DFT results

Measurements on bulk BAs (F-43m) find a smallest direct gap of 4.12 eV (298 K, ellipsometry). Within DFT (PBEsol), the (110) surface of cubic BAs (F-43m) (13.5 Å film) is found to have a calculated E$_{g}$ (direct) of 1.492 eV. Within DFT (PBEsol), YFeNiSi$_{2}$ (#119) is found to have a formation enthalpy of -0.84 eV/atom. Substitutional C on the N site (next to 2 Hf and 4 Ti) in ordered Hf$_{0.5}$Ti$_{0.5}$N (#123) (with 6.25% carbon) was studied in DFT (PBEsol), where its N(E) within ~0.4 eV of E$_{F}$ equals 0.379 states/eV per atom. Within r2SCAN meta-GGA, InAl$_{2}$GaAs$_{3}$Sb (#8) is found to have a mean atomic volume of 25.7 A^3/atom.